Calculated properties

Compound & Symmetry & Case & Functional & Seebeck coefficient at 300 K and a hole concentration of 10²⁰ cm⁻³ (scattering rate proportional to the DOS) [μV/K] \\
\hline
ordered Hg0.5Cd0.5Te & R3m, No. 160 & temperature: 300, doping: 20 & scattering in proportion to the density of states in r2SCAN with spin-orbit coupling & 19 \\
ordered HgSe0.5S0.5 & I-42d, No. 122 & temperature: 300, bands: hse06, doping: 20 & Boltzmann transport with scattering in proportion to the density of states (r2SCAN's bands fitted to HSE06's, with spin-orbit coupling) & -6 \\